Formula & Symmetry & Method & Mean Bader basin volume (Ni) [Å³] & Mean Bader basin volume (Zn) [Å³] \\
\hline
orthorhombic NiZn2 & Pnma, #62 & r2SCAN & 12.7 & 12.1 \\